DFT results

r2SCAN meta-GGA predicts that Na1 Pt2 Se3 [No. 164] has a NN Pt–Se separation of 2.46 Å and a NN Na–Pt separation of 3.03 Å.